We ran LDA on Mg2AgAlS4 (I-42m) and found that its mean electron effective mass is 0.23 m_e.

We ran SevenNet-0 (machine-learned potential) on Na3HF2 (Immm) and found that its volume is 13.3 Å³/atom.

When ZrAgZn$_2$ (No. 216) is calculated with PBEsol, the phonon-limited resistivity at 300 K is 25.0 μΩ cm.

We ran r2SCAN+rVV10 on Rh$_2$Ni$_2$Mg$_3$In (No. 69) ((100) in-plane biaxial strain of -1.5%) and found that its density of states within about 0.2 eV of the Fermi level is 0.230 states/eV per atom, its energy relative to the unstrained cell is 3.967 meV/atom and its mean in-plane stress, positive in tension is -2.902 GPa.